tetragonal Sr$_{8}$CrRh$_{3}$O$_{16}$ (I-42m); r2SCAN; magnetic moment per atom 0.04 μ_B/atom